Calculated properties

Crystal & Symmetry & Functional & Result \\
\hline
monoclinic V$_2$FeSe$_4$ & #8 & r2SCAN shifted to the HSE06 gap & refractive index at long wavelengths 4.15; electronic permittivity 17.3; refractive index at 589 nm 3.29; birefringence at long wavelengths 0.429; birefringence at 589 nm 0.209; onset of direct absorption at 1 per μm 0.79 eV \\
tetragonal Sr$_2$RbCs$_2$Br$_7$ & #139 & r2SCAN+rVV10 shifted to the HSE06 gap & refractive index at long wavelengths 1.65; electronic permittivity 2.72; refractive index at 589 nm 1.68; birefringence at long wavelengths 0.007; birefringence at 589 nm 0.008; Abbe number 35 \\
AgMgP2O7 & C2 & r2SCAN shifted to the HSE06 gap & refractive index at long wavelengths 1.96; electronic permittivity 3.85; refractive index at 589 nm 2.53; birefringence at long wavelengths 0.428; birefringence at 589 nm 1.141; onset of direct absorption at 1 per μm 2.26 eV \\
triclinic PoCl$_6$F$_2$ & #2 & r2SCAN+rVV10 shifted to the HSE06 gap & refractive index at long wavelengths 2.06; electronic permittivity 4.26; refractive index at 589 nm 2.22; birefringence at long wavelengths 0.635; birefringence at 589 nm 0.823; onset of direct absorption at 1 per μm 2.04 eV \\
triclinic Ni$_6$OF$_{11}$ & #1 & r2SCAN+U shifted to the HSE06 gap & refractive index at long wavelengths 1.62; electronic permittivity 2.61; refractive index at 589 nm 1.65; birefringence at long wavelengths 0.089; birefringence at 589 nm 0.119; Abbe number 21 \\
monoclinic CeRbCs$_2$F$_6$ & #14 & r2SCAN+U shifted to the HSE06 gap & refractive index at long wavelengths 1.47; electronic permittivity 2.15; refractive index at 589 nm 1.48; birefringence at long wavelengths 0.003; birefringence at 589 nm 0.003; Abbe number 77 \\
RbNa3SnO4 & I41/a & r2SCAN shifted to the HSE06 gap & refractive index at long wavelengths 1.66; electronic permittivity 2.74; refractive index at 589 nm 1.69; birefringence at long wavelengths 0.001; birefringence at 589 nm 0.001; Abbe number 24 \\
rhombohedral TiAg$_2$I$_6$O$_{18}$ & #148 & r2SCAN shifted to the HSE06 gap & refractive index at long wavelengths 2.13; electronic permittivity 4.53; refractive index at 589 nm 2.20; birefringence at long wavelengths 0.019; birefringence at 589 nm 0.012; Abbe number 22 \\